At the r2SCAN level, SnAuMgLi (F-43m) shows a R(450 nm) of 63 %, a R(550 nm) of 55 %, a R(633 nm) of 52 % and a R(650 nm) of 52 %. At the r2SCAN level, AgPt5Ni4 (P4/mmm) shows a shortest Ni–Pt bond length of 2.59 angstrom and an Ag–Ag nearest-neighbor distance of 2.73 angstrom. According to r2SCAN, Ni12Mn3V (P4/mmm) has a mean atoms-in-molecules (AIM) basin volume for V of 9.0 Å^3, a mean atoms-in-molecules (AIM) basin volume for Mn of 10.1 Å^3 and a mean atoms-in-molecules (AIM) basin volume for Ni of 11.5 Å^3. At the r2SCAN level, Al2GaZn8 (C2/m) shows an interband ε_2 at 0.5 eV of 169, an interband ε_2 at 0.75 eV of 46, an interband ε_2 at 1 eV of 19, an interband ε_2 at 1.25 eV of 10, an interband ε_2 at 1.5 eV of 7.3 and an interband ε_2 at 2 eV of 9.5. According to r2SCAN, IrCoBaP2 (I-4m2) has a V_zz at the Ba nucleus of -9.80 ×10²¹ V/m², a quadrupole asymmetry parameter for barium of 0.00, a magnitude of the Ba quadrupole coupling constant of 55.9 MHz, a position of the highest-frequency peak in the barium NQR spectrum of 28.0 MHz, a V_zz at the Co nucleus of -3.95 ×10²¹ V/m² and a quadrupole asymmetry parameter for cobalt of 0.00. According to r2SCAN, ZnMgTh (P-62m) has a real part of the relative permittivity at 633 nm of -20 and an ε″(633 nm) of 26. At the r²SCAN+rVV10 level, C10H11FINO2 (P-1) shows a shortest C–I bond length of 2.10 angstrom. At the GW (G0W0@r²SCAN) level, BeHg3S4 (I-42m) shows a theoretical minimum direct energy gap of 1.46 eV, a quasiparticle renormalization factor Z at the VBM of 0.74, a renormalisation factor Z at the conduction-band minimum of 0.77, a theoretical energy gap including spin-orbit interaction of 1.44 eV and a theoretical direct band gap with SOC of 1.44 eV.